Simulation summary

With HSE06+D3(BJ), we obtain for CdI2-type SiS2 (No. 164) (+2.25% uniaxial strain along [11-20]) a minimum optical phonon frequency ω_min at the Γ point (imaginary modes negative) of 246.4 cm-1.
Calculations on WV5C3 (No. 156) with HSE06 yield a volume per atom of 11 Å^3/atom.
Calculations on VAu3Se4 (No. 215) (+1.5% biaxial strain in the (110) plane, other dimensions held) with HSE06 yield an average nearest-neighbor distance ⟨d_NN⟩ of 2.454 Å, a shortest Se nearest-neighbour distance of 2.383 Å and a longest Se–X distance (X = first-shell neighbor) of 2.577 Å.
Calculations on Fe3TiSi2 (P-3m1) with rSCAN (remark: doubtful: it includes the strain energy of another functional's geometry) yield an energy relative to the composition-weighted average of FeSi and FeTi in their Pm-3m forms of -199.8 meV atom⁻¹.
Calculations on Sn2Sc6C (No. 225) with r²SCAN yield a density of 4.632 g cm⁻³, an average nearest-neighbor distance ⟨d_NN⟩ of 2.444 Å, a length of lattice vector a of 9.063 Å and an average of the 6 shortest interatomic distances from the C site of 2.227 Å.
Calculations on GaInAg2O4 (No. 187) with PBEsol yield a heat of formation of -1.1 eV/atom.
Calculations on CrAs2 (No. 187) with PBEsol yield a minimum optical phonon frequency ω_min at the Γ point (imaginary modes negative) of 168.2 cm-1.
Calculations on Nb2Ti6CN (No. 225) with HSE06 yield a volume per atom of 15 Å^3/atom.
Calculations on In2BP3 (No. 119) (-1.5% uniaxial strain along [001]) with PBEsol yield a theoretical minimum direct band gap of 0.242 eV.
Calculations on VRhZn (P4/nmm) (-2% biaxial strain in the (001) plane) with PET-OMAD-S (machine-learned potential) yield a volume per atom of 13 Å^3/atom.
Calculations on Ag2Cd2CaBa (No. 164) (on the lattice of BaCaAu2Ag2) with r²SCAN yield a 300 K lattice-scattering resistivity in the basal plane of 19.88 μΩ cm, a c-axis ρ_e-ph at 300 K of 67.29 μΩ cm, an electron-phonon coupling constant λ of 0.404 and an electronic mean free path at T = 300 K of 6.477 nm.
Calculations on AgY2Si (No. 225) with PBEsol (remark: without LO-TO splitting) yield a highest phonon wavenumber at q = 0 (without LO–TO splitting) of 228 cm-1.
Calculations on MgNa2SiTe4 (No. 121) with r²SCAN (remark: without LO-TO splitting) yield a highest phonon wavenumber at q = 0 (without LO–TO splitting) of 352 cm-1.
With r²SCAN, we obtain for Al4PAs2Sb (No. 160) (+2% uniaxial strain along [0001]) a minimum optical phonon frequency ω_min at the Γ point (imaginary modes negative) of 53.79 cm-1, an average lattice thermal conductivity at 300 K of 35.16 W/m-K, an in-plane (⊥ c) lattice thermal conductivity at 300 K of 42.50 W/m-K and a mean κ_lat of the monoisotopic crystal at T = 300 K of 35.53 W/m-K.
Calculations on Sn3Co6V2Ti (No. 71) with PET-OMat-S (machine-learned potential) yield a minimum optical phonon frequency ω_min at the Γ point (imaginary modes negative) of 91.13 cm-1.
With PBE0, we obtain for GeSiO4 (No. 109) (+2% uniaxial strain along [110], other dimensions held) a theoretical energy band gap of 5.8 eV.